DFT results

formula  space group  case  method  remark  E_form [eV/atom]
triclinic AgCd2AlSe4  P1  ordered P1 structure with 50% unlike-atom pairs  AM05  doubtful: it includes the strain energy of another functional's geometry  -0.51
monoclinic ZrPtNi3Pd  Cm  ordered Cm structure with 42% unlike-atom pairs  HSE06  doubtful: it includes the strain energy of another functional's geometry  -0.46
cubic Ti4Co3IrBi4  P-43m  -  r2SCAN  -  -0.35
YPt3Ge  P4mm  -  PBEsol  -  -0.91